| Crystal | System | Theory | Remark | Harmonic free energy of adsorption at 10 Pa (200 °C) [eV] | Harmonic free energy of adsorption at 10 Pa (300 °C) [eV] | Harmonic free energy of adsorption at 10 Pa (400 °C) [eV] |
|---|---|---|---|---|---|---|
| cyclic surface species cyclo[C(CH2CH3)CH2CH2CH2CH] on the mixed aluminum/nickel-terminated NiAl(110) face | - | optB88-vdW//rev-vdW-DF2 | the same calculation in rev-vdW-DF2 missed its lab check on binding energies | 0.44 | 0.69 | 0.94 |
| MeCpH adsorbed on Rh(111) | MeCpH: 1-methylcyclopentadiene | RPBE//rev-vdW-DF2 | the same calculation in rev-vdW-DF2 missed its lab check on binding energies | 0.75 | 1.04 | 1.33 |
| MoO2F adsorbed on Mo(110) | - | rev-vdW-DF2 | this method missed its lab check on binding energies | -3.90 | -3.62 | -3.34 |
| AlH3(N(CH3)3) adsorbed on Al-terminated γ-TiAl(110) | - | RPBE//rev-vdW-DF2 | the same calculation in rev-vdW-DF2 missed its lab check on binding energies | 0.32 | 0.60 | 0.87 |
| Hdmpd adsorbed on Ru(0001) | Hdmpd: 2,4-dimethyl-1,3-pentadiene | r2SCAN+rVV10//rev-vdW-DF2 | the same calculation in rev-vdW-DF2 missed its lab check on binding energies | -1.59 | -1.28 | -0.97 |
| C2H6* on Si-terminated C54-TiSi2(111) | - | r2SCAN+rVV10//rev-vdW-DF2 | the same calculation in rev-vdW-DF2 missed its lab check on binding energies | 0.73 | 0.91 | 1.09 |
| SiBr3I adsorbed on Si-terminated hexagonal MoSi2(10-11) | - | r2SCAN+rVV10//rev-vdW-DF2 | the same calculation in rev-vdW-DF2 missed its lab check on binding energies | 0.73 | 0.99 | 1.26 |
| cyclo[CH2CH2CH2CHCH] adsorbed on Ni/Si-terminated NiSi(010) (axes b < a < c) | - | rev-vdW-DF2 | this method missed its lab check on binding energies | -0.56 | -0.27 | 0.01 |
| Si(CH3)3(N(C(CH3)(NCH(CH3)2))(CH(CH3)2)) adsorbed on Co(0001) | - | rev-vdW-DF2 | this method missed its lab check on binding energies | 0.44 | 0.73 | 1.02 |
| Al(Me-amd)Cl2 adsorbed on Al/Co-terminated CoAl(110) | Me-amd: N,N'-dimethylacetamidinate | optB88-vdW//rev-vdW-DF2 | the same calculation in rev-vdW-DF2 missed its lab check on binding energies | -0.38 | -0.04 | 0.29 |
| SiBr3N(CH3)2 adsorbed on Si-terminated TaSi2(10-12) | - | optB88-vdW//rev-vdW-DF2 | the same calculation in rev-vdW-DF2 missed its lab check on binding energies | 0.53 | 0.82 | 1.11 |
| CF2O adsorbate on Ir(211) | - | optB88-vdW//rev-vdW-DF2 | the same calculation in rev-vdW-DF2 missed its lab check on binding energies | 0.14 | 0.39 | 0.64 |
| SiCl4 adsorbed on Ru/Si-terminated CsCl-type RuSi(110) | - | r2SCAN+rVV10//rev-vdW-DF2 | the same calculation in rev-vdW-DF2 missed its lab check on binding energies | 0.64 | 0.87 | 1.10 |
| cyclo[C(CH2CH3)(SiI3)CHCHCHCH] adsorbed on Si-terminated IrSi(011) (axes b < a < c) | - | r2SCAN+rVV10//rev-vdW-DF2 | the same calculation in rev-vdW-DF2 missed its lab check on binding energies | -0.63 | -0.28 | 0.06 |
| MoO2Cl2 adsorbate on Mo3Si(110), Si-terminated | - | optB88-vdW//rev-vdW-DF2 | the same calculation in rev-vdW-DF2 missed its lab check on binding energies | -1.50 | -1.20 | -0.91 |
| Al(C2H5)I2 on Al/Sc-terminated Al3Sc(111) | - | r2SCAN+rVV10//rev-vdW-DF2 | the same calculation in rev-vdW-DF2 missed its lab check on binding energies; some starts fell apart, so it may be short-lived | -1.01 | -0.73 | -0.46 |